First-principles data

Calculations on Li2SrCaI6 in R3, #146 with r2SCAN+rVV10 yield a mean Bader basin volume V_Bader of Li of 4.3 Å³, a mean Bader basin volume V_Bader of Sr of 20.6 Å³, a mean Bader basin volume V_Bader of Ca of 14.8 Å³ and a mean Bader basin volume V_Bader of I of 52.9 Å³. With DFT (r2SCAN), we obtain for LaAu2 in I41/amd a mean Bader basin volume V_Bader of La of 22.3 Å³ and a mean Bader basin volume V_Bader of Au of 26.8 Å³. Calculations on SrMgCo(PO4)2 in P-1, #2 with r2SCAN+U yield a mean Bader basin volume V_Bader of Sr of 17.0 Å³, a mean Bader basin volume V_Bader of Mg of 5.0 Å³, a mean Bader basin volume V_Bader of Co of 9.2 Å³, a mean Bader basin volume V_Bader of P of 2.8 Å³ and a mean Bader basin volume V_Bader of O of 14.6 Å³. Calculations on Zr3TaC4 in Pm-3m, #221 with DFT (r2SCAN) yield a mean Bader basin volume V_Bader of Zr of 11.1 Å³, a mean Bader basin volume V_Bader of Ta of 12.1 Å³ and a mean Bader basin volume V_Bader of C of 13.7 Å³. With DFT (r2SCAN), we obtain for Na2CdHfO4 in P2/m a mean Bader basin volume V_Bader of Na of 8.1 Å³, a mean Bader basin volume V_Bader of Cd of 14.5 Å³, a mean Bader basin volume V_Bader of Hf of 10.1 Å³ and a mean Bader basin volume V_Bader of O of 15.0 Å³. With r2SCAN+rVV10, we obtain for Sr2Eu2P2O in I4/mmm a mean Bader basin volume V_Bader of Sr of 21.2 Å³, a mean Bader basin volume V_Bader of Eu of 18.8 Å³, a mean Bader basin volume V_Bader of P of 40.8 Å³ and a mean Bader basin volume V_Bader of O of 13.4 Å³. Calculations on V5Ge2As in I4/mcm with DFT (r2SCAN) yield a mean Bader basin volume V_Bader of V of 11.3 Å³, a mean Bader basin volume V_Bader of Ge of 17.0 Å³ and a mean Bader basin volume V_Bader of As of 19.6 Å³. Calculations on La2AlGe3 in Imm2, #44 with DFT (r2SCAN) yield a mean Bader basin volume V_Bader of La of 24.0 Å³, a mean Bader basin volume V_Bader of Al of 15.1 Å³ and a mean Bader basin volume V_Bader of Ge of 26.8 Å³. With DFT (r2SCAN), we obtain for MgRuPtGa in F-43m, #216 a mean Bader basin volume V_Bader of Mg of 4.7 Å³, a mean Bader basin volume V_Bader of Ru of 18.7 Å³, a mean Bader basin volume V_Bader of Pt of 22.0 Å³ and a mean Bader basin volume V_Bader of Ga of 11.5 Å³. Calculations on SrNi4P2 in R-3m, #166 with DFT (r2SCAN) yield a mean Bader basin volume V_Bader of Sr of 18.3 Å³, a mean Bader basin volume V_Bader of Ni of 11.7 Å³ and a mean Bader basin volume V_Bader of P of 17.8 Å³. Calculations on Zr3Mn2Pd in P4/mmm with DFT (r2SCAN) yield a mean Bader basin volume V_Bader of Zr of 16.8 Å³, a mean Bader basin volume V_Bader of Mn of 20.1 Å³ and a mean Bader basin volume V_Bader of Pd of 22.2 Å³. With r2SCAN+rVV10, we obtain for C8H14NO7V in P-1 a mean Bader basin volume V_Bader of N of 7.3 Å³, a mean Bader basin volume V_Bader of H of 5.9 Å³, a mean Bader basin volume V_Bader of V of 7.1 Å³, a mean Bader basin volume V_Bader of C of 7.5 Å³ and a mean Bader basin volume V_Bader of O of 16.3 Å³. With r2SCAN+U, we obtain for CrSnO2 in R-3m, #166 a mean Bader basin volume V_Bader of Cr of 8.1 Å³, a mean Bader basin volume V_Bader of Sn of 20.8 Å³ and a mean Bader basin volume V_Bader of O of 12.2 Å³. With DFT (r2SCAN), we obtain for KLiBeF4 in P63, #173 a mean Bader basin volume V_Bader of K of 19.7 Å³, a mean Bader basin volume V_Bader of Li of 2.9 Å³, a mean Bader basin volume V_Bader of Be of 1.3 Å³ and a mean Bader basin volume V_Bader of F of 16.4 Å³. Calculations on Tl2BiFeO6 in C2/c, #15 with r2SCAN+U yield a mean Bader basin volume V_Bader of Tl of 19.0 Å³, a mean Bader basin volume V_Bader of Bi of 19.4 Å³, a mean Bader basin volume V_Bader of Fe of 7.8 Å³ and a mean Bader basin volume V_Bader of O of 14.3 Å³. Calculations on Tl2CaO4 in Cmcm with DFT (r2SCAN) yield a mean Bader basin volume V_Bader of Tl of 15.6 Å³, a mean Bader basin volume V_Bader of Ca of 11.8 Å³ and a mean Bader basin volume V_Bader of O of 13.5 Å³. With DFT (r2SCAN), we obtain for Y2Mg3Zn2 in C2/m, #12 a mean Bader basin volume V_Bader of Y of 19.5 Å³, a mean Bader basin volume V_Bader of Mg of 16.4 Å³ and a mean Bader basin volume V_Bader of Zn of 36.6 Å³. With DFT (r2SCAN), we obtain for La2CoPt in Amm2 a mean Bader basin volume V_Bader of La of 23.2 Å³, a mean Bader basin volume V_Bader of Co of 22.1 Å³ and a mean Bader basin volume V_Bader of Pt of 28.2 Å³. With DFT (r2SCAN), we obtain for Mg6Pt5Ag in P2/m a mean Bader basin volume V_Bader of Mg of 5.3 Å³, a mean Bader basin volume V_Bader of Pt of 27.2 Å³ and a mean Bader basin volume V_Bader of Ag of 22.1 Å³. Calculations on TlNpBr4 in C2/c with r2SCAN+rVV10 yield a mean Bader basin volume V_Bader of Tl of 33.2 Å³, a mean Bader basin volume V_Bader of Np of 22.2 Å³ and a mean Bader basin volume V_Bader of Br of 38.7 Å³. Calculations on LuTaB4 in Immm, #71 with DFT (r2SCAN) yield a mean Bader basin volume V_Bader of Lu of 11.2 Å³, a mean Bader basin volume V_Bader of Ta of 12.5 Å³ and a mean Bader basin volume V_Bader of B of 8.8 Å³. Calculations on C16H34Cu2N8O2PtS4 in P-1, #2 with r2SCAN+rVV10 yield a mean Bader basin volume V_Bader of N of 14.2 Å³, a mean Bader basin volume V_Bader of H of 6.1 Å³, a mean Bader basin volume V_Bader of Cu of 10.9 Å³, a mean Bader basin volume V_Bader of Pt of 22.1 Å³, a mean Bader basin volume V_Bader of C of 8.9 Å³ and a mean Bader basin volume V_Bader of O of 15.2 Å³. With DFT (r2SCAN), we obtain for Ta10Ge6B in P-31m, #162 a mean Bader basin volume V_Bader of Ta of 14.9 Å³, a mean Bader basin volume V_Bader of Ge of 17.9 Å³ and a mean Bader basin volume V_Bader of B of 12.0 Å³. With r2SCAN+rVV10, we obtain for Ca5Po4Se in Immm, #71 a mean Bader basin volume V_Bader of Ca of 15.1 Å³, a mean Bader basin volume V_Bader of Po of 52.0 Å³ and a mean Bader basin volume V_Bader of Se of 42.8 Å³. Calculations on C16H13ClFN3O2S in P-1, #2 with r2SCAN+rVV10 yield a mean Bader basin volume V_Bader of C of 9.9 Å³, a mean Bader basin volume V_Bader of H of 6.3 Å³, a mean Bader basin volume V_Bader of O of 18.0 Å³, a mean Bader basin volume V_Bader of N of 14.3 Å³, a mean Bader basin volume V_Bader of S of 5.3 Å³ and a mean Bader basin volume V_Bader of Cl of 28.0 Å³. With DFT (r2SCAN), we obtain for Pd6Zn2Si in P-62m, #189 a mean Bader basin volume V_Bader of Pd of 16.2 Å³, a mean Bader basin volume V_Bader of Zn of 11.4 Å³ and a mean Bader basin volume V_Bader of Si of 8.9 Å³. Calculations on FeRh4Zn3 in Pmmm, #47 with DFT (r2SCAN) yield a mean Bader basin volume V_Bader of Fe of 10.0 Å³, a mean Bader basin volume V_Bader of Rh of 16.2 Å³ and a mean Bader basin volume V_Bader of Zn of 10.5 Å³. Calculations on Ba7CaIr2O12 in R32 with DFT (r2SCAN) yield a mean Bader basin volume V_Bader of Ba of 23.5 Å³, a mean Bader basin volume V_Bader of Ca of 12.4 Å³, a mean Bader basin volume V_Bader of Ir of 12.2 Å³ and a mean Bader basin volume V_Bader of O of 14.1 Å³. Calculations on PbInBr2Cl in Cmcm with r2SCAN+rVV10 yield a mean Bader basin volume V_Bader of Pb of 24.8 Å³, a mean Bader basin volume V_Bader of In of 29.6 Å³, a mean Bader basin volume V_Bader of Br of 37.3 Å³ and a mean Bader basin volume V_Bader of Cl of 33.1 Å³. With r2SCAN+rVV10, we obtain for TlAgZrTeSeS in P21/m, #11 a mean Bader basin volume V_Bader of Tl of 28.7 Å³, a mean Bader basin volume V_Bader of Ag of 19.5 Å³, a mean Bader basin volume V_Bader of Zr of 13.5 Å³, a mean Bader basin volume V_Bader of Te of 35.3 Å³, a mean Bader basin volume V_Bader of Se of 30.4 Å³ and a mean Bader basin volume V_Bader of S of 25.9 Å³. With DFT (r2SCAN), we obtain for Y4SiCSb in Cmcm, #63 a mean Bader basin volume V_Bader of Y of 16.9 Å³, a mean Bader basin volume V_Bader of Si of 42.3 Å³, a mean Bader basin volume V_Bader of C of 17.6 Å³ and a mean Bader basin volume V_Bader of Sb of 44.9 Å³. Calculations on Ta4VRu5 in P4/mmm, #123 with DFT (r2SCAN) yield a mean Bader basin volume V_Bader of Ta of 13.6 Å³, a mean Bader basin volume V_Bader of V of 9.2 Å³ and a mean Bader basin volume V_Bader of Ru of 17.8 Å³.